DFT results

## Heusler AlMnPd2
r2SCAN results
average volume per atom: 15 Å³/atom

## Li2PtF6 (P42/mnm)
r²SCAN+rVV10 results
incompressibility: 61 GPa